First-principles data

| Compound | Functional | Remark | log10 of the upper-bound first-order rate constant (s⁻¹) in the high-pressure limit at 200 °C | log10 of the upper-bound first-order rate constant (s⁻¹) in the high-pressure limit at 300 °C | log10 of the upper-bound first-order rate constant (s⁻¹) in the high-pressure limit at 400 °C |
|---|---|---|---|---|---|
| gas-phase reaction In(OAc)3 → In(OAc)2 + OAc | a collision-limit estimate on PBE0-D3(BJ) | not checked against measurements | -21.5 | -14.1 | -9.0 |